a free-standing (10-10) film of 2 cation layers cut from wurtzite (P63mc) AlN, bare by PBEsol on r²SCAN+rVV10 geometries (remark: not checked against measurements; it may have no barrier to the lower form; only metastable) => specific surface energy (mean of both faces) 2.21 J/m^2, total energy minus that of bulk wurtzite (B4, P63mc) 1062.9 meV per cation, vacuum-level difference ΔE_vac between the two sides (absolute value) 0.00 eV
Si dangling bond back-bonded to three Si atoms near the Si₂N₂O/Si(001) interface, 1.0 Å into the Si from interface 2, total charge +1, reaction: Si-H + H in a bond of the channel → bare Si + H2 by r²SCAN + transition-state theory with a kT/h prefactor (remark: one path at one site in one model; the H2 is bound to the site; the same calculation in HSE06 missed its lab check) => log10 of the ZPE-corrected reverse rate constant in s⁻¹ at 125 °C 10.7, log10 of the ZPE-corrected reverse rate constant in s⁻¹ at 400 °C 11.8
solution reaction HCl + Si(OH)₃(OSiF(OH)₂) → SiFCl(OH)₂ + Si(OH)₄ (solvent: water), 1 mol dm⁻³ in pure water, undissociated forms, no explicit solvent by LC-ωPBE-D3(BJ)/SMD//B3LYP-D4 (remark: checked against only a few measurements) => Gibbs free energy of reaction at 25 °C 18.8 kJ/mol
densified form of amorphous SiO₂, reaction Si-O + HF → Si-F + H-O of one molecule with one Si-O bond, minimum over the sampled bonds of this type by PBE0-D3(BJ) on r²SCAN+rVV10 geometries (remark: barely checked against measurements; the glass is a bond-switching model; probably about 0.2 eV too low, to judge by coupled cluster on molecules) => energy of the transition state with respect to the separated reactants (free molecule and glass) 0.37 eV